monoclinic Ta2Zr4C5 (C2/m, monoclinic) was studied in r²SCAN, for its lowest face, where its E_surf equals 1.90 J m-2 and its work function Φ equals 3.43 eV.

monoclinic SbTeSe4 (P2/m, monoclinic) was studied in r²SCAN+rVV10 (remark: with most of the surface rearranged), where its elongation of the equilibrium morphology equals 1.15, its equilibrium crystal shape (ECS) flatness equals 1.78, its Wulff area ratio A_{hkl}/A_total for the dominant form equals 39 %, its ⟨γ⟩_Wulff equals 0.284 J m-2, its formation energy of a 5 nm nanoparticle equals -0.022 eV atom⁻¹ and its ECS sphericity equals 0.86.

Within HSE06 hybrid DFT, tetragonal SnMgK2Te4 (I-42m, tetragonal) is found to have a calculated band gap of 1.8 eV.

Within r2SCAN meta-GGA, the (11-20) surface of PrMg2Ni9 (R-3m) is found to have a γ_surf of 1.9 J m-2.

CdAlSbSe (R3m) was studied in HSE06 hybrid DFT, where its calculated band gap equals 1.2 eV.

Within r²SCAN+D4, AgHg2F3 (C2/m) is found to have a total magnetic moment per atom of 0.0 μ_B/atom.

tetragonal BeCo2 (I4/mmm, tetragonal) was studied in r2SCAN meta-GGA, where its formation energy per atom equals -0.1 eV atom⁻¹.

Within r2SCAN meta-GGA, the (041) orthorhombic Cu4YSi2 surface (Cmmm, orthorhombic) is found to have a work function φ of 4.2 eV.

Sr2MgSb2 (Cmc21) was studied in r²SCAN+rVV10, where its bulk modulus equals 35 GPa.

Within r²SCAN+rVV10, triclinic NbBi24Sb7Se48 (P1, triclinic) is found to have a bulk modulus of 30 GPa.

the (100) orthorhombic Zn2IrCa3 surface (Pnma, orthorhombic) was studied in DFT (PBEsol), where its γ_surf equals 0.7 J m-2.

Within r2SCAN meta-GGA, a neutral missing Zn atom in cubic Zn2IrTi (Fm-3m, cubic) is found to have a total magnetic moment change ΔM upon vacancy formation of 0.00 μ_B.

Within r²SCAN+rVV10, Mg6Ge2Si (Immm) is found to have a volume of 21 Å3/atom.

the (10-10) hexagonal Rh6LaSb4 surface (P-6m2, hexagonal) was studied in r2SCAN meta-GGA, where its γ_surf equals 1.2 J m-2.

orthorhombic Co2MgDy2 (Immm, orthorhombic) was studied in r2SCAN meta-GGA, where its density ρ equals 7.85 g cm⁻³, its energy relative to competing phases equals 55 meV per atom and its density of states at the Fermi energy equals 0.51 per eV per atom.

Within r2SCAN meta-GGA, the (001) monoclinic WCrCa2O6 surface (P21/c, monoclinic) is found to have a γ_surf of 1.4 J m-2.